First-principles data

crystal, space group, case, functional, remark, result
CrInF6, R-3, -, HSE06, -, magnetic moment 0.38 Bohr magnetons per atom
B2 IrAl, -, +3% axial strain in the [110] direction, PBEsol, -, atomic volume 13.6 A^3/atom
NbWSi3C5, No. 156, -, SevenNet-l3i5 (machine-learned potential), -, atomic volume 11.6 A^3/atom
scandium disilicide, No. 141, -, r2SCAN+D3(BJ), -, theoretical bandgap energy 0.00 eV
GaSCl, P3m1, -, r2SCAN, doubtful: it includes the strain energy of another functional's geometry, energy per atom referenced to the R3m structure 0.14 meV per atom
Sc2Sn2O7, C2/m, -, LAK, -, CBM effective mass 0.47 m0
Hf3NbCN3, No. 38, -1.5% (001) biaxial strain, MS-PBEl, -, density of states N(E) averaged over approximately EF ± 0.2 eV 0.281 states/eV per atom
SrLa2Se2F4, No. 139, -, PBEsol, -, atomic volume 18.6 A^3/atom
In8Ge3, No. 12, -, PBEsol, "doubtful: the k-mesh, or the interpolation on it, may be too coarse", density of states N(E) averaged over approximately EF ± 0.4 eV 0.423 states/eV per atom
hexagonal La2O3, P-3m1, -2% uniaxial strain along [11-20], BLYP, -, hole effective mass (harmonic mean over directions) 1.407 m0
Mo4GaSiC2, No. 187, -, r2SCAN, -, atomic volume 13.1 A^3/atom
CaPdAgSi2, No. 119, -, PET-OMat-S (machine-learned potential), -, ΔHf -0.52 eV/atom
TmMn2Ge2, No. 139, -, HSE06, -, magnetic moment 1.98 Bohr magnetons per atom
Ti2InSi, No. 123, -, r2SCAN, -, C13 73.33 GPa; C33 218.4 GPa; C44 76.55 GPa; Poisson's ratio (Voigt–Reuss–Hill average) 0.311; polycrystalline longitudinal elastic wave velocity vl 5.644 km s⁻¹; aggregate shear-wave velocity VS 2.955 km s⁻¹
Hf2PdSi2, C2/m, -, r2SCAN, -, density 10.42 g/cm3; mean nearest-neighbour distance 2.511 Å; unit-cell edge length a 10.19 Å; length of lattice vector b 3.912 Å; c 9.430 Å; lattice parameter β (conventional cell) 118.3 °
Y4AuZn, No. 123, "+2.4% (001) biaxial strain, out-of-plane dimension fixed", AM05, -, density of states N(E) averaged over approximately EF ± 0.2 eV 1.396 states/eV per atom
RuCo6Ag3, No. 156, -, LDA, doubtful: it includes the strain energy of another functional's geometry, ΔHf 0.26 eV/atom
PtHfMoS6, No. 156, -, SCAN, -, density of states N(E) averaged over approximately EF ± 0.2 eV 0.167 states/eV per atom
C12H12S4, P21/c, at 8 GPa, SCAN, -, hole effective mass (harmonic mean over directions) 0.543 m0
Pb3Hg2Se2Te3, Immm, -, PBEsol, -, atomic volume 29.2 A^3/atom
CCl3F3Si, No. 12, -, LDA, -, CBM effective mass 2.33 m0
Ta4WC4, No. 87, -, PBEsol, -, atomic volume 11.7 A^3/atom
Ti3STe5, No. 156, "+3% (0001) biaxial strain, out-of-plane dimension fixed", r2SCAN+D3(BJ), -, density of states N(E) averaged over approximately EF ± 0.2 eV 0.408 states/eV per atom; E_strain 14.81 meV per atom; average in-plane stress (tensile positive) 2.967 GPa
Ca2SnTe3, P-3m1, -, MACE-MPA-0 (machine-learned potential), -, compression modulus 37 GPa
Cs2Hg2Te3, C2/m, -, r2SCAN, -, CBM effective mass 0.42 m0
Cs2Rb2TeSe, No. 74, -, MACE-MPA-0 (machine-learned potential), -, ΔHf -1.06 eV/atom
InGa3N4, Pmm2, -, GFN1-xTB (tight binding), -, compression modulus 93 GPa
AlInS2, R-3m, on the lattice of ScInS2, r2SCAN, -, Voigt–Reuss–Hill shear modulus 18.75 GPa; isotropic Young's modulus in the Voigt–Reuss–Hill (VRH) scheme 48.61 GPa; C11 67.28 GPa; C12 30.36 GPa; C13 20.22 GPa; C33 81.25 GPa
RbLiPtF6, No. 163, -, PBEsol, doubtful, hole effective mass (harmonic mean over directions) 7.317 m0
Sr2ZnO3, P-3m1, on the lattice of Ca2ZnO3, PBEsol, -, Voigt–Reuss–Hill shear modulus 62.83 GPa; isotropic Young's modulus in the Voigt–Reuss–Hill (VRH) scheme 171.8 GPa; C11 270.9 GPa; C12 193.8 GPa; C13 179.1 GPa
GaAl4N2P3, I-4m2, "+1% uniaxial strain along [001], other dimensions held", PBEsol, -, E_strain 0.600 meV per atom; σ_uniaxial (tensile > 0) 1.298 GPa
Fe2Ni9Pb, No. 123, -, r2SCAN+rVV10, -, ΔHf -0.01 eV/atom